According to r2SCAN+rVV10, hydroxylated rutile SnO₂(110) bearing 4.7 terminal and 4.7 bridging OH nm⁻², in which Br has replaced 2.3 OH nm⁻² (1.29 nm² cell) (remark: sensitive to the slab's thickness) has a valence band maximum of the slab's upper half relative to vacuum of -7.32 eV and a lowest unoccupied eigenvalue of the upper half of the slab, aligned to the vacuum level of -5.68 eV.
According to HSE06//r2SCAN+rVV10, initially bare bixbyite Y2O3(111), after replacing 6.2 O per nm² by S (1.94 nm² cell) (remark: a rebuilt layer, which a real surface needn't reach) has a valence band maximum of the slab's upper half relative to vacuum of -7.04 eV and a lowest unoccupied eigenvalue of the upper half of the slab, aligned to the vacuum level of -3.53 eV.
At the HSE06//r2SCAN+rVV10 level, Si(111), with one OH on each top Si atom, after replacing 0.9 OH per nm² by Cl (1.15 nm² cell) (remark: r2SCAN+rVV10 missed its lab check on level shifts) shows a valence band maximum of the slab's upper half relative to vacuum of -4.95 eV and a lowest unoccupied eigenvalue of the upper half of the slab, aligned to the vacuum level of -3.40 eV.
At the r2SCAN+rVV10 level, a rearranged model of OH-containing a-Al₂O₃ with HF adsorbed at an areal density of 1.8 nm⁻² (1.11 nm² cell) (remark: a rebuilt layer, which a real surface needn't reach; one patch of a glass that a learned potential made) shows a valence band maximum of the slab's upper half relative to vacuum of -6.74 eV and a lowest unoccupied eigenvalue of the upper half of the slab, aligned to the vacuum level of -2.00 eV.